Calculated properties

Task: estimate the PBEsol+DMFT result for VMgO3 (space group No. 63).
Answer: maximum long-time d-shell magnetic moment in the paramagnetic phase 1.017 Bohr magnetons and largest instantaneous d-shell magnetic moment 1.587 Bohr magnetons

Q: What does HSEsol give for the (11-20) surface of HfTe (space group P-6m2) (9.2 Å film) (remark: doubtful: it includes the strain energy of another functional's geometry)?
A: The surface energy per unit area is 1.29 J/m².

Q: What does HSE06 give for a (111) surface slab of CmPd3 (approx. 7 Å thick, with Hf on the outermost Cm sites)?
A: The net magnetic moment μ is 0.59 μ_B/atom.

Task: estimate the PBE0 result for V(Ga)^{0} (site 2 of 3) in Ga3InTe3S (space group No. 156) (32-atom supercell).
Answer: calculated maximum bandgap in the neighbourhood of the Fermi energy 0.801 eV and calculated gap between the highest occupied and lowest unoccupied levels 0.000 eV

Task: estimate the r2SCAN result for As substituting for Sb (next to 3 Al and 1 Ga) in GaAl3Sb4 (space group Pmm2) (1 in 16).
Answer: a 4.339 Å, b-axis length 8.678 Å, lattice parameter c 6.135 Å, ⟨d⟩ from the doped site to its 4 NNs 2.510 Å and relative change in volume per atom -1.507 %

Q: What does HSE06 give for NaLiV2Se3S (space group C2/m)?
A: The volume is 16.9 Å3/atom.

Task: estimate the PET-OMat-S (machine-learned potential) result for Si(Ag)^{0} in Ag2YSi2 (space group No. 139) (pure-element reservoirs, 25-atom supercell).
Answer: formation energy E_f 1.05 eV

Task: estimate the r2SCAN result for V(Pd)^{0} (site 1 of 4) in Pd9Mg2Ca (space group No. 123) (24-atom supercell).
Answer: DOS within ~0.4 eV of EF 0.737 states/eV per atom

Task: estimate the r2SCAN+rVV10 result for v(Au)^{0} (next to 8 Au and 4 V) in AgAu6V (space group No. 123) (32-atom supercell).
Answer: DOS within ~0.4 eV of EF 0.575 states/eV per atom, total spin magnetic moment of the cell 0.000 Bohr magnetons and maximum local spin moment 2.688 Bohr magnetons

Task: estimate the rev-vdW-DF2 result for a (110) film of CaNbRh2 (about 9 Å thick (on the ordered crystal's own axes), with Li for the outermost Ca).
Answer: DOS within ~0.2 eV of EF 1.000 states/eV per atom

Q: What does HISS give for the Cd2KRbAs2 (11-20) surface (space group No. 164) (4.5 Å slab)?
A: The VBM depth below vacuum is 3.37 eV.

Q: What does r2SCAN+rVV10 give for the Pd2Co3Fe (10-10) surface (space group No. 164) (6.8 Å slab)?
A: The net magnetic moment μ is 1.55 μ_B/atom.

Q: What does rVV10 give for As substituting for S (site 1 of 2) in ZrS2 (space group P63mc) (1 in 16) (remark: doubtful)?
A: The total spin magnetic moment of the cell is 0.222 Bohr magnetons and the maximum local spin moment is 0.062 Bohr magnetons.

Q: What does N12 give for the Cd6Se5Te (10-10) surface (space group No. 157) (6.5 Å slab)?
A: The calculated electronic band gap is 1.77 eV.

Task: estimate the PBEsol result for In substituting for Hf in Hf3Zn3N (space group Fd-3m) (1 in 12).
Answer: DOS within ~0.4 eV of EF 0.533 states/eV per atom

Q: What does PBEsol give for I substituting for Te in CuSbTe (space group P213) (1 in 8)?
A: The ΔE_sub is 0.24 eV.